Computed values

La2AgSn (#225); HSE06; calculated band gap 0.00 eV
Mo4Pt3Ag (#35); PBEsol; calculated band gap 0.00 eV